DFT results

According to ωB97M-V//ωB97X-D3(BJ), RuF2(CO)2⁺ → F⁺ + RuF(CO)2 in the gas phase (remark: not checked against measurements) has a dissociation energy at 0 K of 11.84 eV.
According to ωB97M-V//ωB97X-D3(BJ), the reaction TeOCl2⁺(g) → TeOCl⁺(g) + Cl(g) (remark: not checked against measurements) has a dissociation energy at 0 K of 1.59 eV.
At the ωB97M-V//ωB97X-D3(BJ) level, ClO3⁺ → O⁺ + ClO2 in the gas phase (remark: not checked against measurements) shows a dissociation energy at 0 K of 4.25 eV.
According to ωB97M-V//ωB97X-D3(BJ), the gas-phase dissociation SiH2(NH2)⁺ → SiH(NH2)⁺ + H (remark: not checked against measurements) has a dissociation energy at 0 K of 3.95 eV.
At the ωB97M-V//ωB97X-D3(BJ) level, the gas-phase dissociation SeCl(OMe)⁻ → SeCl + OCH3⁻ (remark: not checked against measurements) shows a dissociation energy at 0 K of 2.48 eV.
At the ωB97M-V//ωB97X-D3(BJ) level, the gas-phase dissociation Ru(CO)4(CNMe)⁻ (in loosely held pieces) → Ru(CO)4 + CNMe⁻ (as loosely held pieces) (CNMe: methyl isocyanide) (remark: not checked against measurements) shows a dissociation energy at 0 K of 2.34 eV.
According to ωB97M-V//ωB97X-D3(BJ), the gas-phase dissociation InMe2(NH3)⁺ → InMe(NH3) + CH3⁺ (remark: not checked against measurements) has a dissociation energy at 0 K of 6.01 eV.
According to ωB97M-V//ωB97X-D3(BJ), the gas-phase dissociation SnF(dmamp)⁻ (rearranged) → SnF + dmamp⁻ (dmamp: 1-dimethylamino-2-methyl-2-propoxo) (remark: not checked against measurements) has a dissociation energy at 0 K of 2.56 eV.
At the ωB97M-V//ωB97X-D3(BJ) level, the gas-phase dissociation TiF3(NMe2)⁻ → TiF2(NMe2) + F⁻ (remark: not checked against measurements) shows a dissociation energy at 0 K of 3.62 eV.
According to ωB97M-V//ωB97X-D3(BJ), the gas-phase dissociation Rh(OMe)2⁻ (rearranged) → Rh(OMe) + OCH3⁻ (remark: not checked against measurements) has a dissociation energy at 0 K of 3.21 eV.
According to ωB97M-V//ωB97X-D3(BJ), the reaction HfI3⁺(g) → HfI2⁺(g) + I(g) (remark: not checked against measurements; includes a large, rough spin-orbit shift) has a dissociation energy at 0 K of 3.50 eV.
According to ωB97M-V//ωB97X-D3(BJ), the gas-phase dissociation Mg(vinyl)Cl⁺ → Mg(vinyl)⁺ + Cl (remark: not checked against measurements) has a dissociation energy at 0 K of 2.57 eV.
According to ωB97M-V//ωB97X-D3(BJ), gas-phase cleavage of Si(CF3)Cl2⁺ into SiCl2 and CF3 with charge retention on CF3 (remark: not checked against measurements) has a dissociation energy at 0 K of 2.40 eV.
According to ωB97M-V//ωB97X-D3(BJ), the gas-phase dissociation Ga(hfac)⁺ → Ga + hfac⁺ (rearranged) (hfac: hexafluoroacetylacetonato) (remark: not checked against measurements) has a dissociation energy at 0 K of 5.41 eV.
According to ωB97M-V//ωB97X-D3(BJ), the gas-phase dissociation MeSO3H⁻ (in loosely held pieces) → CH3SO3 + H⁻ (parent molecule: methanesulfonic acid) (remark: not checked against measurements) has a dissociation energy at 0 K of 3.95 eV.
According to ωB97M-V//ωB97X-D3(BJ), the gas-phase dissociation ScHEt2⁺ → ScHEt⁺ + C2H5 (remark: not checked against measurements) has a dissociation energy at 0 K of 1.13 eV.